Simulation summary

ordered CaIn0.5Ga0.5N (P4mm, tetragonal) by MACE-MPA-0 (machine-learned potential) => average volume per atom 17 A^3/atom
V3Ir (Fm-3m, cubic) by r²SCAN-L => N(E) within ~0.4 eV of EF 0.799 states/eV per atom